Computed values

r2SCAN meta-GGA run on Nb6Mo5Ge in Immm finished: Nb 4d electron count per atom (filled states) = 4.2, occupied Nb 4d band center relative to the Fermi level = -2.29 eV, Mo 4d electron count per atom (filled states) = 5.3, occupied Mo 4d band center relative to the Fermi level = -2.15 eV, Ge 4s electron count per atom (filled states) = 1.3, occupied Ge 4s band center relative to the Fermi level = -9.52 eV
r²SCAN+U run on iron(II) fluoride in Pbcn finished: Fe 3d electron count per atom (filled states) = 6.1, barycentre of the filled part of the Fe 3d band referenced to the valence band edge Ev = -3.35 eV, F 2p electron count per atom (filled states) = 5.7, barycentre of the filled part of the F 2p band referenced to the valence band edge Ev = -5.49 eV
r²SCAN+rVV10 run on La4RhIrTe2 in P2/m finished: Ir 5d electron count per atom (filled states) = 8.1, occupied Ir 5d band center relative to the Fermi level = -2.50 eV, Te 5s electron count per atom (filled states) = 1.6, occupied Te 5s band center relative to the Fermi level = -11.36 eV, Te 5p electron count per atom (filled states) = 4.4, occupied Te 5p band center relative to the Fermi level = -3.04 eV
r2SCAN meta-GGA run on Na2Al(OH)4Cl in P4/nmm finished: Al 3p electron count per atom (filled states) = 0.7, barycentre of the filled part of the Al 3p band referenced to the valence band edge Ev = -2.99 eV, O 2p electron count per atom (filled states) = 5.1, barycentre of the filled part of the O 2p band referenced to the valence band edge Ev = -2.12 eV, H 1s electron count per atom (filled states) = 0.3, barycentre of the filled part of the H 1s band referenced to the valence band edge Ev = -4.89 eV
r2SCAN meta-GGA run on Pd3ZnIn3 in R-3m finished: Pd 4d electron count per atom (filled states) = 9.4, occupied Pd 4d band center relative to the Fermi level = -3.46 eV, Zn 3d electron count per atom (filled states) = 10, occupied Zn 3d band center relative to the Fermi level = -7.51 eV, In 5s electron count per atom (filled states) = 1.1, occupied In 5s band center relative to the Fermi level = -6.41 eV
r2SCAN meta-GGA run on Sc4NiIr3 in I4/mmm finished: Sc 3d electron count per atom (filled states) = 1.9, occupied Sc 3d band center relative to the Fermi level = -2.84 eV, Ni 3d electron count per atom (filled states) = 8.9, occupied Ni 3d band center relative to the Fermi level = -1.98 eV, Ir 5d electron count per atom (filled states) = 8.1, occupied Ir 5d band center relative to the Fermi level = -3.13 eV
r2SCAN meta-GGA run on Pd2AsSe in P2_1/c finished: Pd 4d electron count per atom (filled states) = 9.1, occupied Pd 4d band center relative to the Fermi level = -3.44 eV, As 4s electron count per atom (filled states) = 1.7, occupied As 4s band center relative to the Fermi level = -11.49 eV, As 4p electron count per atom (filled states) = 3.3, occupied As 4p band center relative to the Fermi level = -4.29 eV
r2SCAN meta-GGA run on Zr4Rh in I4/m finished: Zr 4d electron count per atom (filled states) = 3.1, occupied Zr 4d band center relative to the Fermi level = -1.64 eV, Rh 4d electron count per atom (filled states) = 8.3, occupied Rh 4d band center relative to the Fermi level = -3.12 eV
r2SCAN meta-GGA run on CoTi3S6 in P-31c finished: Co 3d electron count per atom (filled states) = 7.7, occupied Co 3d band center relative to the Fermi level = -2.12 eV, Ti 3d electron count per atom (filled states) = 2.7, occupied Ti 3d band center relative to the Fermi level = -3.51 eV, S 3p electron count per atom (filled states) = 4.6, occupied S 3p band center relative to the Fermi level = -4.02 eV
r2SCAN meta-GGA run on LaIr2SnAs in P4/nmm finished: Sn 5s electron count per atom (filled states) = 1.3, occupied Sn 5s band center relative to the Fermi level = -8.16 eV, Sn 5p electron count per atom (filled states) = 2.7, occupied Sn 5p band center relative to the Fermi level = -3.46 eV, As 4s electron count per atom (filled states) = 1.5, occupied As 4s band center relative to the Fermi level = -12.01 eV
r²SCAN+rVV10 run on LiBa2GeH in P2_1/m finished: Ba 5p electron count per atom (filled states) = 6.0, barycentre of the filled part of the Ba 5p band referenced to the valence band edge Ev = -13.97 eV, Ge 4s electron count per atom (filled states) = 1.7, barycentre of the filled part of the Ge 4s band referenced to the valence band edge Ev = -7.05 eV, Ge 4p electron count per atom (filled states) = 4.4, barycentre of the filled part of the Ge 4p band referenced to the valence band edge Ev = -0.85 eV
r²SCAN+rVV10 run on Ag5RhBr12 in C2/m finished: Ag 4d electron count per atom (filled states) = 9.7, occupied Ag 4d band center relative to the Fermi level = -3.11 eV, Rh 4d electron count per atom (filled states) = 7.8, occupied Rh 4d band center relative to the Fermi level = -2.53 eV, Br 4p electron count per atom (filled states) = 5.3, occupied Br 4p band center relative to the Fermi level = -2.53 eV
r²SCAN+rVV10 run on La2I3Cl3 in P-6 finished: La 5d electron count per atom (filled states) = 1.7, La 4f electron count per atom (filled states) = 0.2, barycentre of the filled part of the La 4f band referenced to the valence band edge Ev = -1.43 eV, I 5p electron count per atom (filled states) = 5.2, barycentre of the filled part of the I 5p band referenced to the valence band edge Ev = -1.16 eV, Cl 3p electron count per atom (filled states) = 5.4
r2SCAN meta-GGA run on BaCrS2 in P4/nmm finished: Ba 5p electron count per atom (filled states) = 6.0, occupied Ba 5p band center relative to the Fermi level = -14.02 eV, Cr 3d electron count per atom (filled states) = 4.8, occupied Cr 3d band center relative to the Fermi level = -2.64 eV, S 3p electron count per atom (filled states) = 5.1, occupied S 3p band center relative to the Fermi level = -3.92 eV
r2SCAN meta-GGA run on PtInGa2 in Cmcm finished: Pt 5d electron count per atom (filled states) = 8.9, occupied Pt 5d band center relative to the Fermi level = -4.17 eV, In 5s electron count per atom (filled states) = 1.1, occupied In 5s band center relative to the Fermi level = -5.44 eV, In 5p electron count per atom (filled states) = 1.7, occupied In 5p band center relative to the Fermi level = -4.70 eV
r²SCAN+U run on NaCo3(HAsO4)2(AsO4) in C2/c finished: As 4p electron count per atom (filled states) = 1.2, barycentre of the filled part of the As 4p band referenced to the valence band edge Ev = -5.67 eV, O 2p electron count per atom (filled states) = 5.1, barycentre of the filled part of the O 2p band referenced to the valence band edge Ev = -3.51 eV
r2SCAN meta-GGA run on Ag3Ga2 in Pnma finished: Ag 4d electron count per atom (filled states) = 9.8, occupied Ag 4d band center relative to the Fermi level = -5.17 eV, Ga 4s electron count per atom (filled states) = 1.4, occupied Ga 4s band center relative to the Fermi level = -6.15 eV, Ga 4p electron count per atom (filled states) = 2.3, occupied Ga 4p band center relative to the Fermi level = -3.51 eV
r²SCAN+rVV10 run on CoTaTe2 in P2_1/c finished: Te 5p electron count per atom (filled states) = 4.2, occupied Te 5p band center relative to the Fermi level = -3.61 eV
r²SCAN+U run on NiFeCrO4 in P2_1 finished: O 2p electron count per atom (filled states) = 5.2, barycentre of the filled part of the O 2p band referenced to the valence band edge Ev = -3.65 eV
r2SCAN meta-GGA run on Zr6RuTe2 in P-62m finished: Zr 4d electron count per atom (filled states) = 3.2, occupied Zr 4d band center relative to the Fermi level = -1.92 eV, Ru 4d electron count per atom (filled states) = 7.3, occupied Ru 4d band center relative to the Fermi level = -2.63 eV, Te 5s electron count per atom (filled states) = 1.6, occupied Te 5s band center relative to the Fermi level = -13.17 eV
r2SCAN meta-GGA run on Zn5Ga in P4/mmm finished: Zn 3d electron count per atom (filled states) = 10, occupied Zn 3d band center relative to the Fermi level = -7.89 eV, Ga 4s electron count per atom (filled states) = 1.4, occupied Ga 4s band center relative to the Fermi level = -6.12 eV, Ga 4p electron count per atom (filled states) = 2.6, occupied Ga 4p band center relative to the Fermi level = -4.40 eV
r2SCAN meta-GGA run on Y4Cu5As8 in Amm2 finished: Y 4d electron count per atom (filled states) = 2.1, Cu 3d electron count per atom (filled states) = 9.7, occupied Cu 3d band center relative to the Fermi level = -3.37 eV, As 4s electron count per atom (filled states) = 1.6, occupied As 4s band center relative to the Fermi level = -11.39 eV, As 4p electron count per atom (filled states) = 3.8
r²SCAN+U run on BaSr2Y2Cu2PtO10 in Cm finished: Pt 5d electron count per atom (filled states) = 7.6, barycentre of the filled part of the Pt 5d band referenced to the valence band edge Ev = -3.82 eV, O 2p electron count per atom (filled states) = 5.1, barycentre of the filled part of the O 2p band referenced to the valence band edge Ev = -2.53 eV
r2SCAN meta-GGA run on CaPd2AsP in I4/mmm finished: Pd 4d electron count per atom (filled states) = 9.3, occupied Pd 4d band center relative to the Fermi level = -3.41 eV, As 4s electron count per atom (filled states) = 1.8, occupied As 4s band center relative to the Fermi level = -10.97 eV, As 4p electron count per atom (filled states) = 3.6, occupied As 4p band center relative to the Fermi level = -3.89 eV